Calculations on a largely disordered CuY gate electrode on HfSiO4, with 4.5 O/nm² at the interface with r²SCAN (remark: a learned potential made the glass) yield a Φ_m,vac (separated metal slab) of 2.998 eV.
With r²SCAN, we obtain for a crystalline Ti3Zr gate electrode on Al2O3 (remark: a learned potential made the glass) a Φ_m,vac (separated metal slab) of 3.766 eV and an ideal work of separation with unrelaxed surfaces of 3.750 J/m2.